{"compound": "rhombohedral C6Ca2GaSi", "space_group": "R3m, no. 160", "method": "r2SCAN meta-GGA", "crystal density [g/cc]": 2.97, "E_coh [eV atom⁻¹]": 5.97, "electronic density of states at the Fermi level N(E_F) [per eV per atom]": 0.20}
{"compound": "Mg2CoMoO6", "space_group": "R3", "method": "r2SCAN+U", "crystal density [g/cc]": 4.74, "decomposition energy (negative if stable) [meV/atom]": 45}
{"compound": "rhombohedral trifluoroamine oxide", "space_group": "R3m, no. 160", "method": "r2SCAN+D4", "crystal density [g/cc]": 1.97, "decomposition energy (negative if stable) [meV/atom]": -120}
{"compound": "KZn2Bi2", "space_group": "I4/mmm", "method": "r2SCAN+rVV10", "crystal density [g/cc]": 6.83, "decomposition energy (negative if stable) [meV/atom]": 9, "E_coh [eV atom⁻¹]": 2.09, "electronic density of states at the Fermi level N(E_F) [per eV per atom]": 0.20}
{"compound": "tetragonal FeO3Pb", "space_group": "I4mm, no. 107", "method": "r2SCAN meta-GGA", "crystal density [g/cc]": 8.53, "E_coh [eV atom⁻¹]": 4.54}
{"compound": "orthorhombic Cs2Sb2Sn", "space_group": "Ibam, no. 72", "method": "r2SCAN+rVV10", "crystal density [g/cc]": 4.49, "decomposition energy (negative if stable) [meV/atom]": -3, "E_coh [eV atom⁻¹]": 2.65}
{"compound": "Ba2WO3F4", "space_group": "Cc", "method": "r2SCAN meta-GGA", "crystal density [g/cc]": 6.15, "decomposition energy (negative if stable) [meV/atom]": -21, "E_coh [eV atom⁻¹]": 5.86}
{"compound": "K3VO4", "space_group": "I-42m", "method": "r2SCAN+rVV10", "crystal density [g/cc]": 2.66, "E_coh [eV atom⁻¹]": 4.73}
{"compound": "monoclinic As4Mn", "space_group": "P21/c, no. 14", "method": "r2SCAN+rVV10", "crystal density [g/cc]": 5.55, "E_coh [eV atom⁻¹]": 3.29, "electronic density of states at the Fermi level N(E_F) [per eV per atom]": 0.284}
{"compound": "orthorhombic GeNbS4", "space_group": "Amm2, no. 38", "method": "r2SCAN meta-GGA", "crystal density [g/cc]": 3.45, "decomposition energy (negative if stable) [meV/atom]": 30, "E_coh [eV atom⁻¹]": 4.47, "electronic density of states at the Fermi level N(E_F) [per eV per atom]": 0.14}
{"compound": "KICl2", "space_group": "R-3m", "method": "DFT (PBE)", "crystal density [g/cc]": 2.27, "decomposition energy (negative if stable) [meV/atom]": 19, "E_coh [eV atom⁻¹]": 2.37}
{"compound": "cubic F4O4Sr3W", "space_group": "P-43m, no. 215", "method": "r2SCAN meta-GGA", "crystal density [g/cc]": 5.14, "decomposition energy (negative if stable) [meV/atom]": 32, "E_coh [eV atom⁻¹]": 5.89}
{"compound": "tetragonal PbS3", "space_group": "P-421m, no. 113", "method": "r2SCAN+rVV10", "crystal density [g/cc]": 5.73, "decomposition energy (negative if stable) [meV/atom]": 86, "E_coh [eV atom⁻¹]": 3.33}
{"compound": "trigonal AgCrO4Rb", "space_group": "P3m1, no. 156", "method": "r2SCAN+rVV10", "crystal density [g/cc]": 4.71, "decomposition energy (negative if stable) [meV/atom]": 43, "E_coh [eV atom⁻¹]": 4.39}
{"compound": "hexagonal Li2PtSi3", "space_group": "P63/mmc, no. 194", "method": "r2SCAN meta-GGA", "crystal density [g/cc]": 5.64, "decomposition energy (negative if stable) [meV/atom]": -57, "E_coh [eV atom⁻¹]": 4.33, "electronic density of states at the Fermi level N(E_F) [per eV per atom]": 0.03}
{"compound": "cubic AcF6Y", "space_group": "Pm-3, no. 200", "method": "r2SCAN meta-GGA", "crystal density [g/cc]": 7.30, "E_coh [eV atom⁻¹]": 5.91}
{"compound": "orthorhombic CI3MgNS", "space_group": "Pmn21, no. 31", "method": "r2SCAN+rVV10", "crystal density [g/cc]": 3.63, "decomposition energy (negative if stable) [meV/atom]": 202, "E_coh [eV atom⁻¹]": 3.44}
{"compound": "hexagonal Mo3O8Zn2", "space_group": "P63mc, no. 186", "method": "r2SCAN meta-GGA", "crystal density [g/cc]": 6.36, "decomposition energy (negative if stable) [meV/atom]": -31, "E_coh [eV atom⁻¹]": 5.27}
{"compound": "orthorhombic rubidium gallium tetrachloride", "space_group": "Pnma, no. 62", "method": "r2SCAN+rVV10", "crystal density [g/cc]": 2.79, "decomposition energy (negative if stable) [meV/atom]": -129, "E_coh [eV atom⁻¹]": 3.32}
{"compound": "monoclinic Cd3HgSe4", "space_group": "C2/m, no. 12", "method": "r2SCAN+rVV10", "crystal density [g/cc]": 6.67, "E_coh [eV atom⁻¹]": 2.45}
{"compound": "ThNiCH", "space_group": "Pmmm", "method": "DFT (PBEsol)", "crystal density [g/cc]": 10.13, "electronic density of states at the Fermi level N(E_F) [per eV per atom]": 0.47}
{"compound": "monoclinic antimony selenide iodide", "space_group": "C2/m, no. 12", "method": "r2SCAN+D4", "crystal density [g/cc]": 5.53, "experiment": "SbSeI (Pnma): density = 5.88 g/cm³ (298 K, X-ray)"}
{"compound": "tetragonal NPdSr", "space_group": "P42/mmc, no. 131", "method": "DFT (PBE)", "crystal density [g/cc]": 6.04, "decomposition energy (negative if stable) [meV/atom]": 50, "E_coh [eV atom⁻¹]": 4.04, "electronic density of states at the Fermi level N(E_F) [per eV per atom]": 0.42}
{"compound": "trigonal Po2Pt", "space_group": "P-3m1, no. 164", "method": "r2SCAN+D4", "crystal density [g/cc]": 12.21, "decomposition energy (negative if stable) [meV/atom]": -56, "electronic density of states at the Fermi level N(E_F) [per eV per atom]": 0.43}
{"compound": "tetragonal InN2Th2", "space_group": "I4/mmm, no. 139", "method": "DFT (PBE)", "crystal density [g/cc]": 8.67, "decomposition energy (negative if stable) [meV/atom]": -16, "E_coh [eV atom⁻¹]": 6.35, "electronic density of states at the Fermi level N(E_F) [per eV per atom]": 0.32}
{"compound": "cubic magnesium thioindate", "space_group": "Fd-3m, no. 227", "method": "r2SCAN+rVV10", "crystal density [g/cc]": 4.07, "decomposition energy (negative if stable) [meV/atom]": -10, "E_coh [eV atom⁻¹]": 3.83, "experiment": "density = 4.132 g/cm³ (spinel, X-ray density)"}
{"compound": "tetragonal AlCu2GaS4", "space_group": "I-4, no. 82", "method": "r2SCAN meta-GGA", "crystal density [g/cc]": 3.96, "decomposition energy (negative if stable) [meV/atom]": 1, "E_coh [eV atom⁻¹]": 4.10}
{"compound": "triclinic Cl4I2Rb2Te", "space_group": "P-1, no. 2", "method": "r2SCAN+rVV10", "crystal density [g/cc]": 3.72, "E_coh [eV atom⁻¹]": 2.67}
{"compound": "orthorhombic BiCs3O4", "space_group": "Pmmn, no. 59", "method": "r2SCAN+rVV10", "crystal density [g/cc]": 5.45, "decomposition energy (negative if stable) [meV/atom]": 26, "E_coh [eV atom⁻¹]": 3.47}
{"compound": "Na3LuO2F2", "space_group": "R-3m", "method": "r2SCAN meta-GGA", "crystal density [g/cc]": 5.15, "decomposition energy (negative if stable) [meV/atom]": 2, "E_coh [eV atom⁻¹]": 4.88}
{"compound": "tetragonal Cl4NNa2Re", "space_group": "P4mm, no. 99", "method": "rev-vdW-DF2", "crystal density [g/cc]": 3.56}
{"compound": "LiZn2Ga", "space_group": "Fm-3m", "method": "r2SCAN meta-GGA", "crystal density [g/cc]": 5.94, "decomposition energy (negative if stable) [meV/atom]": 66, "E_coh [eV atom⁻¹]": 1.98, "electronic density of states at the Fermi level N(E_F) [per eV per atom]": 0.19}